Task: estimate the r2SCAN+SOC result for monoclinic Ti₂CaF₁₀ (#5).
Answer: valence spin splitting 0.00 meV and conduction spin splitting 0.00 meV